Calculated properties

low-density a-InGaZnO4 model with ρ = 5.24 g·cm⁻³, O atom (neighbours Zn at 1.95 Å (which has 4 O), Zn at 1.97 Å (4 O), In at 2.12 Å (6 O), In at 2.37 Å (6 O); 2.49 Å from the defect) at interstitial H (charge 0; as H on metal; nearest metals Zn at 1.8 Å, In at 2.4 Å, Zn at 2.6 Å, In at 2.7 Å and Zn at 2.8 Å) by LAK on r²SCAN geometries (remark: a learned potential made the glass; the structure isn't a minimum in HSE06; this form is never the stable one in HSE06) → isotropic ¹⁷O hyperfine constant a_iso -37.1 MHz, smallest-magnitude principal component of the oxygen-17 hyperfine interaction -19.7 MHz, intermediate-magnitude principal component of the oxygen-17 hyperfine interaction -20.0 MHz, largest-magnitude principal value of the ¹⁷O hyperfine tensor -71.7 MHz